{"compound": "(101) face of α-cristobalite (SiO₂) bearing 4.9 single silanols (≡Si–OH) per square nanometre", "system": "reaction O-H* + Si(OEt)4 + MeNH2 → O-Si(OEt)3* + EtOH + MeNH2 (first ligand exchange), simulation box cross-sectional area: 1.63 nm2", "method": "rev-vdW-DF2//r2SCAN+rVV10", "remark": "r2SCAN+rVV10 missed its lab check on barriers", "activation energy from the adsorbed state [eV]": 0.65, "transition-state energy relative to the separated reactants [eV]": -1.37, "activation barrier for the reverse reaction, starting from the adsorbed products [eV]": 0.96, "overall energy barrier including desorption (largest rise from any state to a subsequent one) [eV]": 1.65}